First-principles data

Crystal	Symmetry	Case	Functional	Result
B₆Mn₅	Cmmm, orthorhombic	no spin	DFT-r2SCAN	a 2.942 Å; lattice parameter b 20.43 Å; lattice parameter c 2.810 Å; ρ 6.678 g/cm3; mean NN distance 1.915 Å
FeRh₄SnZn₂	P4/mmm, tetragonal	-	DFT-PBEsol	modulus of rigidity (Hill average) 88.60 GPa; Hill-averaged Young's modulus 232.5 GPa; single-crystal elastic constant C11 340.1 GPa; single-crystal elastic constant C12 113.3 GPa; single-crystal elastic constant C13 164.1 GPa; single-crystal elastic constant C33 294.3 GPa